First-principles data

1. Ti4SiC2Sb (P-6m2, #187), neutral Si-on-C antisite, cell size N_atoms = 32: r2SCAN meta-GGA N(E) within ~0.4 eV of E_F 0.486 states/eV per atom
2. Ti2MoGe6 (C222, #21), Nb atom occupying a Ti lattice site, 1/8 substitution: r2SCAN meta-GGA N(E) within ~0.4 eV of E_F 0.343 states/eV per atom
3. orthorhombic platinum monosilicide, Al atom occupying a Pt lattice site, 1/16 substitution: r2SCAN+rVV10 (remark: doubtful) N(E) within ~0.4 eV of E_F 0.239 states/eV per atom
4. Hf2ZrTaFe8 (P3m1), neutral Hf vacancy (next to 12 Fe, 3 Hf and 1 Ta), 36-atom cell: DFT (PBEsol) N(E) within ~0.4 eV of E_F 1.082 states/eV per atom, degree of spin polarisation around E_F -5.57 %, total spin moment per cell 30.08 Bohr magnetons, highest spin moment of any atom 1.655 Bohr magnetons
5. Y13PbAs7Sb7 (R3, #146): DFT (PBEsol) N(E) within ~0.4 eV of E_F 0.247 states/eV per atom
6. MnFe4Ni15 (P4/mmm, #123), Cu atom occupying a Fe lattice site (site 2 of 2), Cu doping level: 25%: r2SCAN+rVV10 N(E) within ~0.4 eV of E_F 0.623 states/eV per atom, degree of spin polarisation around E_F -52.38 %, total spin moment per cell 22.88 Bohr magnetons, highest spin moment of any atom 3.607 Bohr magnetons
7. Pt2Si3 (P63/mmc): mBEEF N(E) within ~0.4 eV of E_F 0.277 states/eV per atom
8. NbMo8 (I4/mmm), neutral Nb-on-Mo antisite (next to 8 Mo), 27-atom cell: rev-vdW-DF2 N(E) within ~0.4 eV of E_F 0.616 states/eV per atom
9. Mo3VTe8 (Pmm2, #25), Sb atom occupying a Te lattice site (site 2 of 4), 1/16 substitution: r2SCAN+rVV10 N(E) within ~0.4 eV of E_F 0.455 states/eV per atom, degree of spin polarisation around E_F -9.34 %, total spin moment per cell 1.471 Bohr magnetons, highest spin moment of any atom 1.301 Bohr magnetons
10. A15 Mo3Sn (Pm-3n), Bi substituting for Sn, 1 in 8: HSE06 hybrid DFT N(E) within ~0.4 eV of E_F 0.459 states/eV per atom
11. Ni2AlO4 (I41/amd), neutral B interstitial, 28-atom cell: v2-sregTM N(E) within ~0.4 eV of E_F 0.265 states/eV per atom, degree of spin polarisation around E_F 57.42 %, total spin moment per cell 15 Bohr magnetons, highest spin moment of any atom 1.603 Bohr magnetons
12. HfAuAg (P4/nmm): vdW-DF-cx N(E) within ~0.4 eV of E_F 0.404 states/eV per atom
13. TaW7 (Pm-3, #200), Mn atom occupying a W lattice site (14-fold site), Mn doping level: 7.14%: BEEF-vdW N(E) within ~0.4 eV of E_F 0.588 states/eV per atom
14. diiron silicide (Fe2Si) (P-62m, #189): WC N(E) within ~0.4 eV of E_F 0.749 states/eV per atom, degree of spin polarisation around E_F -54.53 %, highest spin moment of any atom 2.194 Bohr magnetons
15. TiSn3NbS10 (P3m1, #156), neutral Ti-on-Sn antisite (site 2 of 3), cell size N_atoms = 45: rVV10 N(E) within ~0.4 eV of E_F 0.282 states/eV per atom
16. Ti2TaSn (P4_2/mmc, #131), Mn atom occupying a Ti lattice site, 1/16 substitution: DFT (PBEsol) N(E) within ~0.4 eV of E_F 1.325 states/eV per atom, degree of spin polarisation around E_F -2.43 %, total spin moment per cell 2.038 Bohr magnetons, highest spin moment of any atom 1.527 Bohr magnetons